DFT results

compound  symmetry  theory  result
YCuSnTeSe2  Cmcm  r2SCAN+rVV10  ⟨V_Bader⟩(Y) 15.3 Å^3; ⟨V_Bader⟩(Cu) 14.5 Å^3; ⟨V_Bader⟩(Sn) 24.0 Å^3; ⟨V_Bader⟩(Te) 35.9 Å^3; ⟨V_Bader⟩(Se) 31.3 Å^3
Ta2NbMn  P4/mmm  r2SCAN  ε2 at 0.5 eV excluding the intraband (Drude) term 42; ε2 at 0.75 eV excluding the intraband (Drude) term 33; ε2 at 1 eV excluding the intraband (Drude) term 28; ε2 at 1.25 eV excluding the intraband (Drude) term 34; ε2 at 1.5 eV excluding the intraband (Drude) term 32; ε2 at 2 eV excluding the intraband (Drude) term 23
Ca2Au6Al3  R-3c  r2SCAN  unsigned quadrupole coupling constant (QCC) of Al 6.82 MHz; frequency of the uppermost Al NQR line 1.82 MHz
BaLaCuSe3  Pnma  r2SCAN+rVV10  volume 26.2 Å^3/atom
C7H6NNaO3S2  No. 19  r2SCAN+rVV10 shifted to the HSE06 gap  a-axis refractive index at 589 nm 1.76; RI at 589 nm (along b) 2.03; refractive index for 589 nm light polarised parallel to the c-axis 1.91
Sc2RuGeSi  No. 12  r2SCAN  average Sc Bader charge 1.56 e; average Ru Bader charge -1.47 e; average Ge Bader charge -1.48 e; average Si Bader charge -0.17 e
IrSBr  No. 59  HSE06  calculated minimum direct band gap 1.15 eV; calculated band gap with SOC 1.22 eV; calculated direct band gap with SOC 1.29 eV
Na2USe4  No. 65  r2SCAN+rVV10  calculated energy band gap 0.57 eV